With PBEsol, we obtain for the band of the O-H stretch of weakly hydrogen-bonded OH bonded to Si (the lower in wavenumber of 2 such; 3 modes per cell) at the reacting site before the step O-H* + Hf(OMe)4 → O-Hf(OMe)3* + MeOH on hydroxylated α-cristobalite SiO<sub>2</sub>(101) (single silanols, 4.9 OH/nm²) (1.6 nm² cell) (remark: such values missed their lab check in r2SCAN+rVV10) a mean harmonic wavenumber weighted by IR intensity of 3490 cm⁻¹.

With r²SCAN, we obtain for the (P<sub>Si</sub>–N<sub>i</sub>) defect complex in 4H-SiC [P6<sub>3</sub>mc] (4H polytype, charge +1, C1 symmetry, local vibrational mode: the 4th highest of 4, in a phonon gap) (remark: its lab check passed, but had no case like this) a harmonic vibrational wavenumber of 673 cm⁻¹ and a harmonic vibrational frequency with the defect's ¹⁴N replaced by ¹⁵N of 670 cm⁻¹.